Computed values

LDA gives Ce-substituted Hf0.5Zr0.5O2 with the tetragonal P42/nmc structure and an Ce cation fraction of 6.25% (epitaxially strained to the (001) plane of the polar phase at -3% biaxial strain, in its own lowest-energy orientation, single Hf15Zr15Ce2O64 SQS) (remark: the same calculation in r2SCAN+rVV10 missed its lab check) an energy referenced to the polar Pca21 film of -14.1 meV per formula unit.
DD-PBE0 on HSE06 geometries predicts that the (H_i + C_Si) complex in 4H-SiC (P6_3mc, no. 186) (polytype: 4H, defect charge: 0, total spin: 1/2, Si site: hexagonal, approx. defect point group: Cs) has a net spin magnetization summed over all C sites of 0.71 electrons, a net spin magnetization summed over all H sites of 0.05 electrons and a net spin magnetization summed over all Si sites of 0.24 electrons.
HSE06 (partly with r2SCAN force constants) + T-matrix and Boltzmann transport predicts that a C_Si center in β-Si3N4 (P6_3/m, no. 176) (defect charge -2, with off-site relaxation of C, no phonon scattering by electrons or holes, mean over crystal directions) (remark: the same calculation in r2SCAN missed its lab check on dopants that give free carriers; the defect's scattering is probably a little low; this method makes the pure crystal's conductivity far too high; a defect's relative effect may be much too large) has a defect concentration giving ΔκL/κL,0 = −10% at room temperature of 8.7e+18 cm^-3 and a defect concentration giving ΔκL/κL,0 = −50% at room temperature of 1.4e+20 cm^-3.
PBE0-D3(BJ)//ωB97X-D3(BJ) predicts that dissociative electron attachment to gas-phase Sn(GeH3)Cl3 yielding Cl⁻ and Sn(GeH3)Cl2 (remark: not checked against measurements) has a 0 K thermochemical limit for the reaction of 0.10 eV.
optB88-vdW//r2SCAN+rVV10 predicts that SiH2I2 adsorbed on clean TiN(100) (A = 1.16 nm² per cell) (remark: not checked against measurements) has a molecular adsorption energy (negative if bound) of -2.39 eV.
DD-PBE0 on HSE06 geometries predicts that the (Cu_i + B_Si) complex in low quartz (SiO2) (charge +1, spin 1/2, about C1 symmetry, nucleus: Cu with 3 O at 1.84 to 2.00 Å and 1 B at 2.53 Å, part of the defect and with the most spin) has a spin density integrated over the atom's Voronoi cell of 0.841 electrons.
CCSD(T)//ωB97X-D3(BJ) predicts that gaseous TeMe(CF3) (name: methyl(trifluoromethyl)tellurium) (remark: not checked against measurements) has a vertical ionization energy of 8.80 eV, an ionization energy (adiabatic) of 8.66 eV, an adiabatic electron affinity EA_ad of 0.44 eV and a VDE of the anion of 1.52 eV.
rev-vdW-DF2 gives the reaction cyclo[C(CH3)(SiI)CHCHCHCH]* → (MeCp)* + SiI* on Si-terminated ZrSi2(021) (axes c < a < b) a C-Si bond length in the transition state (breaking bond) of 2.30 Å, a modulus of the imaginary harmonic frequency of the transition structure on a rigid slab of 142 cm-1, a Q_ads^TS (Bader, net) of -0.70 e and a ZPE difference between transition state and initial state of -0.05 eV.
HSE06+rVV10 on r2SCAN+rVV10 geometries predicts that lone potassium atom on a free-standing one-layer 1H-WSe2 membrane with a small pore of two neighbouring missing Se columns (adsorption site, 77-atom periodic sheet) has a HOMO energy relative to the vacuum level on the atom's side of -4.66 eV and an energy of the lowest unoccupied state referenced to the atom-side vacuum level of -3.77 eV.
r2SCAN on r2SCAN+rVV10 geometries predicts that the reaction Si-N + HF → Si-F + H-N of one molecule with one Si-N bond in a-SiCN:H with 21 at.% H (modeled as Si46N32C26H28) (one site chosen for a low-lying product: 1.79 Å bond, attacked Si with 1 H and 3 N neighbors, leaving N with 3 Si neighbors, angles to the bond 89° and 120°) (remark: the same calculation in r2SCAN+rVV10 missed its lab check on reaction energies; the glass is a bond-switching model; this glass's gap and easiest reactions may be those of defects) has a ΔE_rxn (vs. free molecule + empty glass, negative = favourable) of -2.04 eV.
r2SCAN+rVV10 gives one Au atom on free-standing pristine monolayer 1H-WSe2, at 2% biaxial tension (at the transition state for passing through) a sheet deformation energy of 5.03 eV.
HSE06 predicts that an O vacancy in amorphous InGaZnO4 (cooled at 3 K/ps) (168-atom sample no. 7, Fermi level at the conduction band minimum, against ½O2) (remark: a learned potential made the glass; not checked against measurements) has an E_f at the most stable site (q = +2) of 2.70 eV and an E_f at the most stable site (q = 0) of 2.36 eV.
transition-state theory on optB88-vdW//r2SCAN+rVV10 predicts that the reaction Ru(cymene)(chd) → C16H21Ru* + H* (by C-H scission; Ru(cymene)(chd) = (1,3-cyclohexadiene)(p-cymene)ruthenium) on bare Ru(0001) (1.01 nm² cell, gas at 10 Pa) (remark: r2SCAN+rVV10 missed its lab check on sticking probabilities; a higher saddle may lie on the way; crowded by its periodic images; the adsorbed molecule has a nearly broken bond; with estimated vibrations) has an Arrhenius activation energy of the reaction from the adsorbed state at 250 °C of 0.86 eV and a lg(k/s⁻¹) for the reaction starting from the adsorbed state, 250 °C of 4.4.
LDA predicts that In-doped wurtzite AlN with In on 16.7% of cation sites ((0001) monodomain film, in-plane biaxial strain +1%, a single quasi-random Al40In8N48 configuration) (remark: not checked against measurements) has an elastic constant C11 of 342 GPa, an elastic constant C12 of 124 GPa, an elastic constant C13 of 108 GPa, an elastic constant C33 of 329 GPa and an elastic constant C44 of 102 GPa.
rev-vdW-DF2//r2SCAN+rVV10 predicts that the reaction HF(g) → HF(surface, split or whole) on hydroxylated anatase TiO2(001), with 4.7 terminal OH per nm², after adsorbing 6.2 HF per nm² (1.28 nm² cell) (remark: not checked against measurements; a rebuilt layer, which a real surface needn't reach) has a mean differential reaction energy over the range from zero to this coverage of -1.11 eV and an average ΔE of reaction over the coverage range from 4.7 per nm² to the present coverage of -1.06 eV.
r2SCAN+rVV10 gives the NF3 adsorption complex on OH-covered amorphous Al2O3, with 7.2 OH groups/nm² (molecularly adsorbed at 0.90 per nm²) (remark: one small patch, and a learned potential made the glass; the surface is metastable, as it has a lower form) a substrate deformation energy E_def,sub of 0.04 eV, an adsorbate distortion energy of 0.01 eV, a ΔE_int of the deformed adsorbate and slab of -0.45 eV, a nonlocal dispersion component of E_ads of -0.19 eV, a ΔZPVE upon adsorption of 0.04 eV and a harmonic wavenumber of the highest-frequency adsorbate mode of 1072 cm-1.
ωB97M-V/SMD//B3LYP-D4 with 12 explicit outer waters plus a DLPNO-CCSD(T) correction found without them predicts that the reaction [Si(OH)4] + C2H6O2 ⇌ [Si(C2H5O2)(OH)3] + H2O in aqueous solution (ligand, in any protonation state: ethylene glycol) (remark: not checked against measurements, and ωB97M-V/SMD's mean absolute error on binding constants is 1.8 log units) has a log10(Keq) at T = 25 °C of -1.6.
PBEsol gives polar orthorhombic (Pca21) ZrO2 with Sc on 6.25% of the cation sites, compensating vacancies on 1.56% of the O sites and uncompensated vacancies on 1.56% of the O sites (stress-free, one quasi-random Zr30Sc2O62 cell, uniform polarization reversal with the polar and spacer layers swapping roles) (remark: not checked against measurements) a ferroelectric switching barrier of 34.0 meV per formula unit, an energy of the switched state referenced to the as-built state, dopants staying on the same sites of 8.8 meV per formula unit and a spontaneous polarization Ps (half the switched charge along c) of 53.9 μC/cm2.
harmonic transition-state theory on optB88-vdW//rev-vdW-DF2 predicts that decomposition of adsorbed SiClCH3 to adsorbed CH3 and adsorbed SiCl on the Co(0001) surface (remark: the same calculation in rev-vdW-DF2 missed its lab check on barriers) has a log10 of the forward rate constant in s⁻¹ at 200 °C of 3.3, a log10 of the forward rate constant in s⁻¹ at 300 °C of 4.8, a log10 of the forward rate constant in s⁻¹ at 400 °C of 6.0 and a log10 of the backward rate constant in site⁻¹ s⁻¹ at 300 °C and unit coverages of 6.6.
LAK on r2SCAN geometries gives a Ga atom (bonded to 4 O; 2.63 Å from the defect) at interstitial H (charge -1; as a hydroxyl; nearest metals Ga at 2.3 Å, In at 2.5 Å, Ga at 2.6 Å, In at 2.8 Å and Ga at 2.9 Å) in amorphous indium gallium zinc oxide with an atomic ratio of In:Ga:Zn = 1:2:1 (remark: such values missed their lab check; a learned potential made the glass; it may ionize in a larger cell; metals trap two of the electrons, and in HSE06 such forms are almost never as stable as charge +1; includes a lasting rearrangement of the glass) a ⁷¹Ga quadrupolar coupling constant C_Q of -16.3 MHz.
PBE0-D3(BJ)//ωB97X-D3(BJ) gives the gas-phase dissociative electron attachment e⁻ + GaMe2Ph → GaMe2 + Ph⁻ (remark: not checked against measurements) a 0 K thermochemical limit for the reaction of 2.69 eV.
PBEsol (partly with r2SCAN force constants) + T-matrix and Boltzmann transport predicts that a W_i center in c-Si (neutral charge state) (remark: the same calculation in r2SCAN missed its lab check; from a small supercell, whose images affect the defect strongly) has a defect concentration giving ΔκL/κL,0 = −10% at room temperature of 1.8e+18 cm^-3 and a defect concentration giving ΔκL/κL,0 = −50% at room temperature of 3e+19 cm^-3.
PBEsol gives strontium-doped ZrO2 in the polar Pca2_1 phase, Sr on 3.12% of cation sites with compensating V_O on 1.56% of O sites ((001) layer strained biaxially by +2%, random alloy modelled by a single Zr31SrO63 SQS, no domain walls, long axis as 1 and polarization direction as 3, fluorite taken as the nonpolar reference) (remark: not checked against measurements) an e33 of -2.09 C/m², an e31 of -2.75 C/m², an e32 of -2.20 C/m², an e15 of -0.57 C/m² and an e24 of 0.53 C/m².
ωB97M-V without VV10//ωB97X-D3(BJ) gives gaseous In(O2CH) (name: (formato)indium) (remark: not checked against measurements) an isotropic static electronic polarizability of 8.83 Å3.
transition-state theory on rev-vdW-DF2//r2SCAN+rVV10 predicts that the reaction O-H* + Hf(NMe2)4 → O-Hf(NMe2)3* + HNMe2 (Hf(NMe2)4 = tetrakis(dimethylamido)hafnium) at a full inhibitor layer of butylphosphonic acid (bound by BuPO3H2 + OH* → PC4H10O3* + H2O; 3.3 per nm²) on amorphous HfO2 with 6.7 OH per nm² (1.19 nm² cell, gas at 10 Pa) (remark: not checked against measurements; from a constrained structure, not a true saddle; one patch of a glass that a learned potential made; with estimated vibrations) has a lg(k/s⁻¹) for the reaction starting from the adsorbed state, 250 °C of -15.4.
CCSD(T)//ωB97X-D3(BJ) gives dissociative electron capture by HfH to give Hf + H⁻ in the gas phase (remark: not checked against measurements; an atom's spin-orbit lowering may be too small) a 0 K thermochemical limit for the reaction of 2.08 eV.
ωB97M-V/SMD//B3LYP-D4 with no outer waters gives [CoCl6]3- (solvent: water) (octahedral coordination, spin singlet) (remark: a closed shell was kept, though an open one is lower) a cobalt–chlorine Wiberg bond order (WBO) of 0.42.
ωB97X-D3(BJ) gives gaseous SiBr2I (name: dibromoiodosilyl radical) a zero-point vibrational energy of 0.099 eV.
optB88-vdW//rev-vdW-DF2 gives the reaction SiF2N(CH3)2* → SiFN(CH3)2* + F* on Si-terminated TaSi2(10-12) (remark: the same calculation in rev-vdW-DF2 missed its lab check) a reaction barrier measured from the adsorbed reactant of 1.16 eV.
rev-vdW-DF2 predicts that decomposition of adsorbed SiH3N(CH3)2 to adsorbed N(CH3)2 and adsorbed SiH3 on the Mo(321) surface (remark: this method missed its lab check; it probably has a faster way to split) has a reaction barrier measured from the adsorbed reactant of 0.21 eV and an apparent activation energy relative to the gas-phase reactant of -2.77 eV.
r2SCAN+rVV10 gives single Bi atom on freestanding 1T-TiS2 monolayer with two S vacancies at nearest sites on opposite faces (transition state for permeation through the layer) an atom-to-midplane distance of the sheet of 0.65 Å, a net Bader charge of Bi of -0.11 e, a Hirshfeld magnetic moment of Bi of 0.01 μB, a N↑ − N↓ of 1.02 μB, a distance of closest approach between Bi and S atoms of 2.63 Å and a distance of closest approach between Bi and Ti atoms of 2.67 Å.
r2SCAN+rVV10 on r2SCAN geometries gives interstitial Al in amorphous Si2N2O (charge state +1, EF at midgap, averaged over the lowest-energy site of each cell) (remark: not checked against measurements; a learned potential made the glass; the guest binds to a flaw of the glass in some cells; the glass settled further in some cells) a formation energy in the Al-rich limit (bulk Al reference) of -0.26 eV and an incorporation energy relative to an isolated Al atom of -3.99 eV.